Calculated properties

- Mn3 Pd4 Zn1 (No. 139): r2SCAN quadrupole coupling size (Zn) 2.20 MHz, highest NQR line (Zn) 0.660 MHz
- Al2 Pd8 Sb1 (No. 44): r2SCAN reflectance (450 nm) 53 %, reflectance (550 nm) 57 %, reflectance (633 nm) 57 %, reflectance (650 nm) 56 %
- Au1 Ge1 Tm1 (No. 186): r2SCAN electrons per atom (filled shells, Tm 5d) 2.2, band centre from the Fermi level (filled shells, Tm 5d) -3.90 eV, electrons per atom (filled shells, Au 5d) 9.5, band centre from the Fermi level (filled shells, Au 5d) -6.18 eV, electrons per atom (filled shells, Ge 4s) 1.4, band centre from the Fermi level (filled shells, Ge 4s) -9.80 eV
- AcAsO (Cmcm): r2SCAN width of hyperbolic range 1.72 eV, mean interband ε2 from 800 to 2500 nm 3.7
- Al1 U1 (No. 51): r2SCAN colour CIELAB (L*) 84, colour CIELAB (a*) 0.00, colour CIELAB (b*) -1, colour CIELAB (C*) 1
- Ba3 Pd4 Si4 (No. 71): r2SCAN nearest neighbours (Si–Si) 2.34 Å, nearest neighbours (Pd–Si) 2.47 Å, nearest neighbours (Ba–Pd) 3.34 Å, nearest neighbours (Ba–Si) 3.36 Å
- Cr1 Rb1 Se2 (No. 160): r2SCAN electron density of states mass 1.1 m_e, effective density of conduction states at 300 K 2.8e+19 per cm³, distance to the next conduction band of its spin 0.77 eV, distance to the conduction bottom of the other spin 0.81 eV, hole mass 2.7 m_e, hole density of states mass 4.5 m_e
- Au1 Co1 O4 Rb2 (No. 38): r2SCAN+U Neel temperature 1.8 K, mean field temperature 6.8 K, Curie Weiss temperature -6.9 K, magnon bandwidth 1.8 meV, fastest magnon speed 1.5 km/s
- B2 K3 Nb3 O12 (No. 157): r2SCAN electrons per atom (filled shells, O 2p) 4.9, band centre from the valence band top (filled shells, O 2p) -2.34 eV
- Al3 Hf2 Sc3 (No. 71): r2SCAN shear modulus 42.5 GPa, Young's modulus 110 GPa, Poisson ratio 0.29, density 5.88 g/cm³, hydrostatic bulk modulus 89.0 GPa, universal anisotropy index 6.2
- Ba4 Bi3 K1 O1 (No. 140): r2SCAN+rVV10 formation energy -1.49 eV/atom
- La7 Mg3 Rh2 (No. 8): r2SCAN states at the Fermi level per eV per atom of its element (La 5d) 1.07, states at the Fermi level per eV per atom of its element (La 4f) 0.093, states at the Fermi level per eV per atom of its element (Rh 4d) 0.19